Simulation summary

r²SCAN gives Ca$_2$Ru$_2$Ge$_2$C (C2/m, No. 12) an elastic constant (C46) of 4.1 GPa.
r²SCAN gives AcMg$_2$VN$_4$ (Pmn2$_1$, No. 31) a mean Bader basin volume (Mg) of 5.5 Å³, a mean Bader basin volume (Ac) of 23.6 Å³, a mean Bader basin volume (V) of 7.9 Å³ and a mean Bader basin volume (N) of 18.3 Å³.
r²SCAN predicts that Au6Ga2Sn (C2/m) has a permittivity at 633 nm (ε1) of -17 and a permittivity at 633 nm (ε2) of 17.
r²SCAN predicts that Ni14PdPt (Amm2) has a net magnetic moment of 0.70 μB per atom.